Crystal	Symmetry	System	Theory	Remark	Result
Pt2Sn3	P6_3/mmc	substitutional Fe impurity at the Pt site (FePt), 8.33% Fe	HSE06 hybrid DFT	-	spin polarisation of the electronic states near the Fermi level -2.74 %; net spin magnetisation per cell 2.409 μB; largest atomic spin magnetic moment 3.037 μB
USn3	Pm-3m	(111)-oriented surface, 5.2 Å film	HSE06 hybrid DFT	not the ground state	spin polarisation of the electronic states near the Fermi level 5.66 %
HfTi2VN4	P4mm	substitutional Sn impurity at the Ti site (Sn_Ti) (site 1 of 2), 1 in 8	HSE06 hybrid DFT	-	spin polarisation of the electronic states near the Fermi level -1.31 %; net spin magnetisation per cell 7.628 μB; largest atomic spin magnetic moment 1.831 μB
MnPt2Ni9	P-3m1	(0001)-oriented surface, 18.6 Å film	r2SCAN meta-GGA	doubtful	spin polarisation of the electronic states near the Fermi level -56.26 %
Ni7Si	Fm-3m	-	rVV10	doubtful: the average over energy may be far from the value at the Fermi level itself, and can even change the other way	spin polarisation of the electronic states near the Fermi level -37.80 %
SrNi4O8	R-3m	Ir substituting for Ni (site 1 of 2), 1 in 8	DFT (PBEsol)	doubtful	spin polarisation of the electronic states near the Fermi level 36.17 %; net spin magnetisation per cell 2.901 μB
NiCu	C2/m	(001)-oriented surface, 4.2 Å film	vdW-DF-cx	doubtful	spin polarisation of the electronic states near the Fermi level -61.07 %
MnNi5	Cmmm	(100)-oriented surface, 7.0 Å film	HSE06 hybrid DFT	doubtful	spin polarisation of the electronic states near the Fermi level -9.11 %
NiAl2O4	Fd-3m	-	r2SCAN meta-GGA	-	spin polarisation of the electronic states near the Fermi level -100 %; largest atomic spin magnetic moment 1.642 μB
CsMnVCl6	P312	neutral O at an interstitial site (O_i), 27-atom cell	r2SCAN meta-GGA	-	spin polarisation of the electronic states near the Fermi level 92.73 %; largest atomic spin magnetic moment 4.519 μB
Fr2RuF6	P-3m1	-	r2SCAN+rVV10	-	spin polarisation of the electronic states near the Fermi level -100 %; largest atomic spin magnetic moment 1.327 μB
FeZn2	I4/mmm	(110)-oriented surface, 9.1 Å film	r2SCAN meta-GGA	doubtful	spin polarisation of the electronic states near the Fermi level -43.87 %
CrNi5Zn4	P4/mmm	(110)-oriented surface, 5.5 Å film	HSE06 hybrid DFT	-	spin polarisation of the electronic states near the Fermi level 8.80 %; largest atomic spin magnetic moment 3.779 μB
FeCoPdNi	P4mm	(110)-oriented surface, 3.6 Å film	r2SCAN meta-GGA	doubtful	spin polarisation of the electronic states near the Fermi level -56.53 %
CmAs	Fm-3m	(001)-oriented surface, 5.8 Å film	DFT (PBEsol)	doubtful	spin polarisation of the electronic states near the Fermi level 32.36 %
Co2Pt2Ni3	R-3m	(11-20) surface, 3.9 Å film	DFT (PBEsol)	doubtful	spin polarisation of the electronic states near the Fermi level -70.58 %
Nb4Mn5Al	P4/mmm	neutral Nb antisite on the Al site (NbAl), 40-atom cell	r2SCAN meta-GGA	doubtful	spin polarisation of the electronic states near the Fermi level 6.62 %; net spin magnetisation per cell 20.81 μB; largest atomic spin magnetic moment 3.324 μB
FePd6Au5	Cmmm	(010)-oriented surface, 6.0 Å film	HSE06 hybrid DFT	-	spin polarisation of the electronic states near the Fermi level -36.05 %; largest atomic spin magnetic moment 3.893 μB
Mn3FeP2	Pm	-	r2SCAN meta-GGA	doubtful: the run may have ended in a false, metastable or unconverged electronic or spin state	spin polarisation of the electronic states near the Fermi level -0.79 %
FePdP	P4/nmm	As substituting for P, 1 in 8	HSE06 hybrid DFT	-	spin polarisation of the electronic states near the Fermi level -5.72 %; net spin magnetisation per cell 14.96 μB; largest atomic spin magnetic moment 2.582 μB
Cu2Ti3CrS8	R-3m	-	HSE06 hybrid DFT	not the ground state; doubtful	spin polarisation of the electronic states near the Fermi level -74.14 %
NbMoSeTe3	P3m1	-	optB86b-vdW	doubtful: a missing or small moment may come from starting with too little spin, or none	spin polarisation of the electronic states near the Fermi level -0.24 %; largest atomic spin magnetic moment 0.030 μB
NbRhCo2	P4/mmm	substitutional Fe impurity at the Rh site (FeRh), 1 in 8	r2SCAN+rVV10	-	spin polarisation of the electronic states near the Fermi level -69.15 %; net spin magnetisation per cell 14.98 μB; largest atomic spin magnetic moment 2.324 μB
Ta2CrS5Se	Cm	substitutional Bi impurity at the Se site (BiSe), 1 in 4	r2SCAN+D3(BJ)	doubtful: the average over energy may be far from the value at the Fermi level itself, and can even change the other way	spin polarisation of the electronic states near the Fermi level -69.22 %
Fe6NiGaN2	Fm-3m	-	SOGGA	doubtful: the result may owe much to the strain of another method's geometry	spin polarisation of the electronic states near the Fermi level -39.19 %; largest atomic spin magnetic moment 2.024 μB
EuRh2Ge2	I4/mmm	(100)-oriented surface, 4.1 Å film	DFT (PBEsol)	-	spin polarisation of the electronic states near the Fermi level 62.01 %; largest atomic spin magnetic moment 6.758 μB
Mo4Ni3	Cmmm	Cr substituting for Mo (15-fold site), 1 in 16	HSE06 hybrid DFT	-	spin polarisation of the electronic states near the Fermi level 12.53 %; net spin magnetisation per cell 12.04 μB; largest atomic spin magnetic moment 3.407 μB
V3Mn2Al2	R-3m	neutral Mn-on-Al antisite, 28-atom cell	r2SCAN meta-GGA	doubtful: the cells may be in different spin or electronic states, so their differences needn't come from the stated change	spin polarisation of the electronic states near the Fermi level 15.28 %; net spin magnetisation per cell 14.97 μB
Mg3IrCu2	P-3m1	substitutional Fe impurity at the Cu site (FeCu) (site 3 of 3), 1 in 12	DFT-LDA	-	spin polarisation of the electronic states near the Fermi level -19.10 %; net spin magnetisation per cell 2.939 μB; largest atomic spin magnetic moment 2.616 μB
ordered CoTeCl0.5Br0.5	Pmm2	neutral Te vacancy (VTe) (site 2 of 2), 24-atom cell	DFT-LDA	-	spin polarisation of the electronic states near the Fermi level -39.93 %; net spin magnetisation per cell 5.589 μB; largest atomic spin magnetic moment 1.661 μB
LaCr2Si2C	P4/mmm	neutral Si antisite on the Cr site (SiCr), 24-atom cell	HSE06 hybrid DFT	-	spin polarisation of the electronic states near the Fermi level 17.72 %; net spin magnetisation per cell 13.04 μB; largest atomic spin magnetic moment 2.063 μB
CoCu8	I4/mmm	(001)-oriented surface, 3.6 Å film	HSE12s	-	spin polarisation of the electronic states near the Fermi level -1.17 %; largest atomic spin magnetic moment 2.040 μB